{"formula": "Hf-site Zn near the a-HfO2/a-InGaZn4O7 interface", "case": "at a depth of 1.0 Å in amorphous HfO2 from interface 2, 7-fold coordinated by O", "xc": "HSE06", "remark": "one site in one model", "net spin moment (charge state -1) [μB]": 1, "length of the Zn atom's shortest bond, to O (charge state -1) [Å]": 1.973, "intrinsic atomic orbital (IAO) charge of the Zn atom (charge state -1) [e]": 1.52, "largest Hirshfeld spin of one atom, on O (charge state -1) [μB]": 0.50}
{"formula": "zircon-type ZrSiO4", "case": "point defect V(O), total magnetic moment 0 μB for q = +2 and 1 μB for q = +1", "xc": "HISS", "remark": "one charge is never the lowest (negative U); one vibration describes it poorly; such barriers missed their lab check, and real ones can be far lower", "classical capture barrier from the configuration-coordinate curves (hole capture at charge +1) [eV]": 0.67, "Marcus capture barrier (hole capture at charge +1) [eV]": 0.48}
{"formula": "α-quartz GeO2", "sg": "P3121", "case": "vacancy of Ge next to a vacancy of O, charge +1, spin 1/2, about C1 symmetry", "xc": "HSE06", "net spin on all the Ge atoms [electrons]": -0.01, "net spin on all the O atoms [electrons]": 1.01}
{"formula": "β-Si3N4(0001) surface terminated with 6.0 NH2 and 6.0 NH per nm²", "case": "band of the symmetric Si-O stretch of O bonded to C and Si (mixed with the Si-C stretch of CH2 bonded to C and Si; skeletal bend at Si bonded to C, N and two O; the higher in wavenumber of 2 such; one mode per cell) at the reacting site after the step N-H* + Si(nPr)(OMe)3 → N-Si(nPr)(OMe)2* + MeOH, simulation cell of 1.5 nm²", "xc": "r2SCAN+rVV10", "remark": "such values missed their lab check in r2SCAN+rVV10; the product may have lower forms", "harmonic wavenumber [cm-1]": 768, "harmonic wavenumber with D in place of H [cm-1]": 708}
{"formula": "bare α-Al2O3(0001)", "case": "Cl atom (bonded to P; one of 3 alike) of intact adsorbed PCl3, coverage 0.73 per nm²", "xc": "PBEsol ΔSCF on r2SCAN+rVV10 geometries", "remark": "not checked against measurements; at best metastable, as a reacted form is lower; less sure, as electrons probably drifted into a level that the hole pulls down", "core-level Cl 2p3/2 binding-energy shift (relative to Cl bonded to P in gaseous PCl3) [eV]": -0.21}
{"formula": "ordered Mg0.5Zn0.5Se", "sg": "#115", "case": "point defect Zr(Mg), ordered structure, atoms exchanged with the bulk elements", "xc": "HSE06", "remark": "a hybrid suits this metal reservoir poorly; not checked against measurements", "formation energy with Fermi level in mid gap [eV]": 0.92, "most stable charge with Fermi level in mid gap [e]": 2, "formation energy with Fermi level at valence band top (charge +2) [eV]": -2.02, "formation energy with Fermi level at valence band top (charge +1) [eV]": -0.49, "formation energy with Fermi level at valence band top (charge 0) [eV]": 2.15}
{"formula": "Al(CH3)Cp adsorbed on Al-terminated D023-ZrAl3(110)", "xc": "RPBE//rev-vdW-DF2", "remark": "the same calculation in rev-vdW-DF2 missed its lab check; some starts fell apart, so it may be short-lived", "formation energy (against Al(s), CH4(g) and H2(g)) [eV]": 6.88}
{"formula": "wurtzite-type Al0.67Sc0.33N(0001) capacitor with Ti-terminated TiN(111) electrodes at zero bias", "case": "8 cation planes thick, ordered alloy with zigzag chains of the rarer cation, rock-salt TiN strained to fit the film, abrupt single-domain model, polarized from bottom to top, with one N vacancy in the outermost layer at the top interface, one per 55 Å², neutral cell, planes counted from the interface that the polarization points away from", "xc": "r2SCAN+rVV10", "remark": "not checked against measurements; the electrode is strained by up to 5.6%", "defect-induced band shift relative to the Fermi level in cation plane 7 [eV]": -0.45, "defect-induced band shift relative to the Fermi level in cation plane 8 [eV]": -0.43}
{"formula": "pristine AlN(10-10)", "case": "ordered monolayer of the thiol C6HF5S (R-SH → RS* + H*, R = pentafluorophenyl, H* on a surface anion), molecular coverage 3.24 nm⁻², 2 per periodic cell", "xc": "rev-vdW-DF2", "remark": "this kind of calculation missed its lab check; such changes were mostly too negative", "change in work function on coating (the step in the vacuum level, with no band bending) [eV]": 0.59}
{"formula": "HF adsorbed on Si-terminated Mo3Si(110) precovered with 17.7 F per nm²", "case": "1.35 nm² cell", "xc": "rev-vdW-DF2", "remark": "the surface itself rearranges", "F-H bond length within the adsorbate [Å]": 0.94}
{"formula": "a-In-Zn-O (cation ratio In:Zn = 5:1)", "case": "O atom (bonded to 2 In and 1 Zn; to 3 In and 1 Zn without the defect; 3.49 Å from the defect) at an O vacancy (charge 0; the missing O was bonded to 3 In and 1 Zn; nearest metals In at 2.1 Å, Zn at 2.1 Å, In at 2.1 Å, In at 2.4 Å and In at 3.8 Å)", "xc": "HSE06 on r2SCAN geometries", "remark": "such values missed their lab check; a learned potential made the glass; it may ionize in a larger cell", "quadrupole coupling C_Q of ¹⁷O [MHz]": 3.63}
{"formula": "silicon (amorphous, hydrogenated, 10 at.% H, cell formula H12Si108)", "case": "reaction Si-Si + CH3OH → Si-OCH3 + H-Si of one molecule with one Si-Si bond, at one 2.45 Å bond picked for a low transition state, with the attacked Si bonded to 1 H and 3 Si, and the leaving Si to 4 Si at angles of 109°, 119° and 122° to the bond, with the molecule beside it, before it reacts", "xc": "r2SCAN+rVV10", "remark": "a learned potential made the glass", "distance from the attacked Si to the leaving Si [Å]": 2.45, "distance from the attacked Si to the molecule's O [Å]": 3.20, "distance from the molecule's O to the transferred H [Å]": 0.97, "distance from the leaving Si to the transferred H [Å]": 4.73}
{"formula": "clean Ir(111)", "case": "O atom (bonded to 3 Ir of the surface; one of 2 alike) of the adsorbed product of the step O2 → O* + O* (O2 dissociates at its O-O bond), areal coverage of 0.98 per square nanometer", "xc": "PBEsol ΔSCF on r2SCAN+rVV10 geometries", "remark": "not checked against measurements; the product may have lower forms", "core-level O 1s binding-energy shift (relative to O bonded to 2 H in gaseous H2O, after adding the adsorbate-free surface's work function) [eV]": -3.80}
{"formula": "sinoite (Si2N2O)", "case": "point defect Mn(Si), charge 0, spin 3/2, about C1 symmetry, nucleus: Mn with 1 O at 1.77 Å and 3 N at 1.81 to 1.84 Å, part of the defect and with the most spin", "xc": "PBEsol on HSE06 geometries", "remark": "transition-metal guests' couplings missed their lab check; the orbital term is left out, and may be large", "isotropic ⁵⁵Mn hyperfine coupling a [MHz]": -89.5, "axial ⁵⁵Mn hyperfine coupling b (A∥ = a + 2b) [MHz]": -20.8}
{"formula": "bare Co(0001)", "case": "ordered monolayer of the carboxylic acid C12H25NO2 (R-COOH → RCOO* + ½ H2, R = 11-aminoundecyl), 5.44 molecules per nm², 2 per cell", "xc": "rev-vdW-DF2", "remark": "not checked against measurements", "reaction energy per molecule (from the uncoated surface and the gas, negative if favourable) [eV]": -1.98, "reaction energy per area (from the uncoated surface and the gas, negative if favourable) [eV/nm²]": -10.8, "work function of the uncoated surface [eV]": 5.23}
{"formula": "Mg substituting for Co at the coincidence interface of Si-terminated CoSi2(111) with β-Si3N4(0001)", "case": "one solute atom per 0.49 nm², matched at 4:1 surface cells, rotated by 0°, Si3N4 strained by -1.2% and -1.2%", "xc": "r2SCAN", "remark": "not checked against measurements; an idealized interface, with no sites tried inside the Si3N4; depends on the coverage, as the cell is narrow; the solute relaxes over 1 Å off that site", "segregation energy from its most stable form, off the lattice sites beside an empty Co site, in bulk CoSi2 (negative if bound) (most stable site) [eV]": -2.12}
{"formula": "Cd-doped SiGe (F-43m, 6.25% of Si sites substituted, 1.5×10²¹ cm⁻³)", "case": "non-SOC calculation, ordered alloy host at its undoped r2SCAN lattice constants, periodic neutral impurity array", "xc": "r2SCAN", "remark": "not checked against measurements", "shift of the valence band edge on doping (aligned at the host's cores) [eV]": 0.506, "spectral weight kept by the valence band edge [%]": 71, "share of the valence band edge on Cd [%]": 9.9, "shift of the conduction band edge on doping (aligned at the host's cores) [eV]": 0.160, "spectral weight kept by the conduction band edge [%]": 94, "share of the conduction band edge on Cd [%]": 2.3}
{"formula": "bare α-quartz SiO2(0001), closed by siloxane bridges", "case": "one impact of a neutral 50 eV Ar atom, 0° off-normal, 0 K slab, initial line of flight 1.66 Å from O in the top layer and 1.59 Å from O at z = 0.2 Å, depth z positive into the slab from the outermost host atom", "xc": "r2SCAN molecular dynamics", "remark": "the total energy wasn't well conserved; one trajectory, not a mean", "kinetic energy of the slab (at 0.8 fs) [eV]": 0.00, "kinetic energy of the slab (at 5 fs) [eV]": 0.00, "kinetic energy of the slab (at 9.2 fs) [eV]": 0.01, "kinetic energy of the slab (at 13.5 fs) [eV]": 0.33, "kinetic energy of the slab (at 18.2 fs) [eV]": 2.78, "kinetic energy of the slab (at 23.3 fs) [eV]": 7.01}
{"formula": "Ge(110) with one H on every top Ge atom after H→Br exchange of 4.4 per nm²", "case": "cell area 1.36 nm²", "xc": "r2SCAN+rVV10", "remark": "from a provisional projection", "mean ICOHP of the intact back bonds to Ge before the modification (surface Ge bonded to 1 Br of the added atoms) [eV]": -5.32, "mean ICOHP of the intact back bonds to Ge after the modification (surface Ge bonded to 1 Br of the added atoms) [eV]": -5.36}
{"formula": "reaction of HF with Hf(OH)3(OHfF3) in water to give HfF4 and Hf(OH)4", "case": "undissociated species, c = 1 mol/L, pure H2O as implicit solvent only", "xc": "PBE0-D3(BJ)/SMD//B3LYP-D4", "remark": "checked against only a few measurements; the continuum hydrates HF too weakly", "Gibbs energy of reaction at 25 °C [kJ/mol]": -28.8}
{"formula": "Pt-Al compound PtAl2", "sg": "#225", "case": "vacancy-assisted rhodium migration, substitutional on the Al site, paired with V_Al", "xc": "optB86b-vdW on r2SCAN geometries", "remark": "not checked against measurements", "solute-vacancy binding energy (positive if they attract) [eV]": 0.92}
{"formula": "gaseous Rh(SiH3)(CO)4", "case": "name: tetracarbonyl(silyl)rhodium", "xc": "G0W0@ωB97X-D3(BJ)//ωB97X-D3(BJ)", "remark": "not checked against measurements", "binding energy of occupied level 7 (counted from the highest, with levels of like energy grouped) [eV]": 16.1, "binding energy of occupied level 8 (counted from the highest, with levels of like energy grouped) [eV]": 16.2, "binding energy of occupied level 9 (counted from the highest, with levels of like energy grouped) [eV]": 16.7, "binding energy of occupied level 10 (counted from the highest, with levels of like energy grouped) [eV]": 18.0, "binding energy of occupied level 11 (counted from the highest, with levels of like energy grouped) [eV]": 19.3, "binding energy of occupied level 12 (counted from the highest, with levels of like energy grouped) [eV]": 19.7}
{"formula": "hexagonal La2O3", "sg": "P-3m1", "case": "Fe on La's site, charge +2, spin 7/2, about Cs symmetry, nucleus: La with 7 O at 2.34 to 2.72 Å, 3.41 Å from the atom with the most spin, mean of 2 alike", "xc": "HSE06", "remark": "hardly checked against measurements for such a metal; the isotropic part lacks core polarization", "principal ¹³⁹La hyperfine value (smallest in size) [MHz]": 3.42, "principal ¹³⁹La hyperfine value (middle in size) [MHz]": 3.55, "principal ¹³⁹La hyperfine value (largest in size) [MHz]": 5.12}
{"formula": "non-crystalline In–Ga–Zn oxide with [In]:[Ga]:[Zn] = 3:1:1", "case": "O atom (bonded to 3 In; 2.73 Å from the defect) at an O vacancy with one H 4.0 Å away (charge -1; as H on metal; the missing O was bonded to 2 In and 2 Zn; the metals nearest to the vacant site are Ga at 1.6 Å, In at 1.6 Å, Zn at 2.1 Å, Ga at 3.2 Å and Zn at 3.4 Å)", "xc": "r2SCAN", "remark": "such values missed their lab check; a learned potential made the glass; it may ionize in a larger cell; metals trap two of the electrons, and in HSE06 such forms are almost never as stable as charge +1", "quadrupole coupling C_Q of ¹⁷O [MHz]": 6.07, "field-gradient asymmetry η": 0.45}